Crystal & System & Theory & Remark & Result \\
\hline
amorphous HfO2 with 6.7 OH per nm² & reaction [C2H5O]* + Ru(tmm)(CO)3 → [C2H5O]Ru(tmm)(CO)2* + CO (Ru(tmm)(CO)3 = tricarbonyl(trimethylenemethane)ruthenium) at a full inhibitor layer of ethanol (bound by EtOH + OH* → C2H5O* + H2O; 5.9 per nm²), less one molecule per cell,, 1.19 nm² cell, gas at 10 Pa & transition-state theory on HSE06-D3(BJ)//r2SCAN+rVV10 & not checked against measurements; a higher saddle may lie on the way; from a constrained structure, not a true saddle; one patch of a glass that a learned potential made; the constraint may raise the top; with estimated vibrations & log10 of the rate constant from the adsorbed state in s⁻¹ at 250 °C -20.0 \\
clean tungsten (110) surface & reaction Hf(NMe2)4 → Hf(NMe2)3* + NMe2* (Hf(NMe2)4 = tetrakis(dimethylamido)hafnium) at a full inhibitor layer of benzaldehyde (bound by benzaldehyde → C7H5O* + ½ H2; 2.0 per nm²), 1.48 nm² surface unit cell, gas-phase pressure of 10 Pa & transition-state theory on optB88-vdW//r2SCAN+rVV10 & not checked against measurements; from a constrained structure, not a true saddle; the inhibitors move aside, over an unknown barrier; with estimated vibrations & log10 of the rate constant from the adsorbed state in s⁻¹ at 250 °C 1.4 \\
clean copper (111) surface & reaction Zr(NMe2)4 → Zr(NMe2)3* + NMe2* (Zr(NMe2)4 = tetrakis(dimethylamido)zirconium) at a full inhibitor layer of acetylacetone (enol) (bound by Hacac → C5H7O2* + ½ H2; 2.7 per nm²), less one molecule per cell,, 1.48 nm² surface unit cell, gas-phase pressure of 10 Pa & transition-state theory on rev-vdW-DF2//r2SCAN+rVV10 & not checked against measurements; the inhibitors move aside, over an unknown barrier; with estimated vibrations & log10 of the rate constant from the adsorbed state in s⁻¹ at 250 °C 8.0 \\
amorphous TiO$_2$ with 4.1 OH/nm² & reaction O-[C5H13O2Si]* + HfCl4 → O-HfCl3* + [C5H13O2Si]Cl* at a full inhibitor layer of trimethoxy(propyl)silane (bound by Si(nPr)(OMe)3 + H* → SiC5H13O2* + CH4O; 2.0 per nm²), 1.46 nm² surface unit cell, gas-phase pressure of 10 Pa & transition-state theory on ωB97M-V//r2SCAN+rVV10 & not checked against measurements; from a constrained structure, not a true saddle; one patch of a glass that a learned potential made; the top may be a constrained point on the way into the layer; with estimated vibrations & log10 of the rate constant from the adsorbed state in s⁻¹ at 250 °C 3.0 \\
amorphous SiO2 with 4.1 OH per nm² & reaction O-[C4H12NSi]* + Ti(NMe2)4 → O-Ti(NMe2)3* + [C4H12NSi]NMe2 (Ti(NMe2)4 = tetrakis(dimethylamido)titanium) at a full inhibitor layer of bis(dimethylamino)dimethylsilane (bound by SiMe2(NMe2)2 + H* → SiC4H12N* + C2H7N; 2.1 per nm²), 1.45 nm² cell, gas at 10 Pa & transition-state theory on rev-vdW-DF2//r2SCAN+rVV10 & not checked against measurements; an unconfirmed saddle; one patch of a glass that a learned potential made; the slab has a lower form; with estimated vibrations & log10 of the rate constant from the adsorbed state in s⁻¹ at 250 °C -11.3 \\
amorphous Al$_2$O$_3$ with 7.2 OH/nm² & reaction O-H* + MoO2Cl2 → O-MoO2Cl* + HCl at a full inhibitor layer of 1,2-ethanedithiol (bound by ethanedithiol + OH* → C2H5S2* + H2O; 2.7 per nm²), 1.11 nm² surface unit cell, gas-phase pressure of 10 Pa & transition-state theory on rev-vdW-DF2//r2SCAN+rVV10 & not checked against measurements; one patch of a glass that a learned potential made; the slab has a lower form; with estimated vibrations & log10 of the rate constant from the adsorbed state in s⁻¹ at 400 °C 2.0 \\
amorphous MoO3 with 4.1 OH per nm² (a model of molybdenum's native oxide) & reaction O-[C3H9Si]* + MoO2Cl2 → O-MoOCl2(O[C3H9Si])* at a full inhibitor layer of (dimethylamino)trimethylsilane (bound by SiMe3(NMe2) + H* → SiC3H9* + C2H7N; 2.7 per nm²), less one molecule per cell,, 1.46 nm² cell, gas at 10 Pa & transition-state theory on optB88-vdW//r2SCAN+rVV10 & not checked against measurements; from a constrained structure, not a true saddle; one patch of a glass that a learned potential made; with estimated vibrations & log10 of the rate constant from the adsorbed state in s⁻¹ at 400 °C -5.1 \\
clean ruthenium (0001) surface & reaction [C5H9O2]* + Hf(NMe2)4 → NMe2* + [C5H9O2]Hf(NMe2)3* (Hf(NMe2)4 = tetrakis(dimethylamido)hafnium) at a full inhibitor layer of pivalic acid (bound by tBuCOOH → C5H9O2* + ½ H2; 3.8 per nm²), 1.57 nm² surface unit cell, gas-phase pressure of 10 Pa & transition-state theory on optB88-vdW//r2SCAN+rVV10 & not checked against measurements; with estimated vibrations & log10 of the rate constant from the adsorbed state in s⁻¹ at 250 °C -14.1 \\
NH$_2$/NH-terminated amorphous Si$_3$N$_4$ (4.3 NH$_2$/nm², 4.3 NH/nm²) & reaction N-H* + ZrCp(NMe2)3 → N-Zr(NMe2)3* + CpH (ZrCp(NMe2)3 = (cyclopentadienyl)tris(dimethylamido)zirconium), 1.16 nm² surface unit cell, gas-phase pressure of 10 Pa & transition-state theory on rev-vdW-DF2//r2SCAN+rVV10 & this method missed its lab check on sticking probabilities; its edge-sharing tetrahedra may be unusually reactive; one patch of a glass that a learned potential made; the slab has a lower form; with estimated vibrations & log10 of the rate constant from the adsorbed state in s⁻¹ at 250 °C -2.2 \\
hydroxylated monoclinic ZrO2(-111), with 4.5 bridging OH per nm², carrying the product of O-H* + Ru(EtCp)2 → O-Ru(EtCp)* + EtCpH & reaction Ru(EtCp)* + H2 → RuH(EtCp)* + H* (with that H on an atom that held the fragment), 1.33 nm² surface unit cell, gas-phase pressure of 10 Pa & transition-state theory on optB88-vdW//r2SCAN+rVV10 & not checked against measurements; the precursor's own reaction is doubtful & log10 of the rate constant from the adsorbed state in s⁻¹ at 250 °C 7.7 \\
clean cobalt (0001) surface & reaction Ru(EtCp)2 → Ru(EtCp)* + EtCp* (Ru(EtCp)2 = bis(ethylcyclopentadienyl)ruthenium) at a full inhibitor layer of acetic acid (bound by AcOH → C2H3O2* + ½ H2; 6.8 per nm²), less one molecule per cell,, 1.47 nm² surface unit cell, gas-phase pressure of 10 Pa & transition-state theory on optB88-vdW//r2SCAN+rVV10 & not checked against measurements; from a constrained structure, not a true saddle; the inhibitors move aside, over an unknown barrier; with estimated vibrations & log10 of the rate constant from the adsorbed state in s⁻¹ at 250 °C -30.7 \\
clean molybdenum (110) surface & reaction [C5H7O2]* + Mo(PhEt)2 → [C5H7O2]Mo(PhEt)* + PhEt (Mo(PhEt)2 = bis(ethylbenzene)molybdenum) at a full inhibitor layer of acetylacetone (enol) (bound by Hacac → C5H7O2* + ½ H2; 3.3 per nm²), less one molecule per cell,, 1.54 nm² surface unit cell, gas-phase pressure of 10 Pa & transition-state theory on optB88-vdW//r2SCAN+rVV10 & not checked against measurements; an upper limit; from a constrained structure, not a true saddle; with estimated vibrations & log10 of the rate constant from the adsorbed state in s⁻¹ at 250 °C -4.3 \\